First-principles data

| Formula | Symmetry | System | Method | Remark | Result |
|---|---|---|---|---|---|
| Fe7PdPt4 | P-1 | - | EAM (force field) | - | V/N 12 Å3/atom |
| Sb6TeO12 | R-3 | - | MS2 | doubtful | direction-averaged hole mass m_h (harmonic mean) 2.455 m₀ |
| GaTlZnSe2Te2 | C2 | - | r2SCAN meta-GGA | - | bulk elastic modulus 33 GPa |
| MnGa2Al6 | P-62m | - | SCAN | doubtful: it includes the strain energy of another functional's geometry | heat of formation -0.1 eV per atom |
| CuOF | C2/m | - | r2SCAN meta-GGA | doubtful | heat of formation -0.9 eV per atom |
| PtCeSi | P63/mmc | lattice fixed to that of CeNiSi | r2SCAN meta-GGA | - | elastic constant C33 184.6 GPa; elastic constant C44 55.56 GPa; ν (Hill average) 0.369; polycrystalline longitudinal elastic wave velocity v_l 4.901 km/s; S-wave velocity of the polycrystalline material 2.233 km/s; Debye characteristic temperature from elastic data 282.9 K |
| In2Cu9Ge | P4/mmm | - | r2SCAN meta-GGA | - | N(E) within ~0.4 eV of E_F 0.276 states/eV per atom |
| ZrFeMnGe2 | I-4m2 | (110) in-plane biaxial strain of +1% | DFT (PBEsol) | - | perpendicular strain ε_⊥ along the (110) normal -0.716 % |
| Al2Ru2TaGe | I4/mmm | - | DFT (PBEsol) | - | N(E) within ~0.4 eV of E_F 0.442 states/eV per atom; arithmetic mean of the Voigt and Reuss shear moduli 100.5 GPa; Young's modulus E in the Hill approximation 259.0 GPa; elastic constant C11 323.5 GPa; elastic constant C12 154.4 GPa; elastic constant C13 144.1 GPa |
| SbAlCl6 | C2/m | (010) in-plane biaxial strain of +0.5% | HSE06+D3 | - | unit-cell parameter a 14.70 angstrom; length of lattice vector b 11.52 angstrom; c-axis lattice parameter 6.528 angstrom; ρ 2.319 g/cm^3; mean NN distance 2.206 angstrom; distance from antimony to the closest atom in its first coordination shell 2.317 angstrom |
| La3Y2LuO9 | P3m1 | - | r2SCAN meta-GGA | - | V/N 15 Å3/atom |
| Ni3PdTi2ZrP4 | Pm | (001) in-plane biaxial strain of +1.5% | r2SCAN meta-GGA | - | N(E) within ~0.4 eV of E_F 0.408 states/eV per atom; elastic strain energy 5.138 meV atom⁻¹; mean in-plane stress (negative in compression) 3.978 GPa |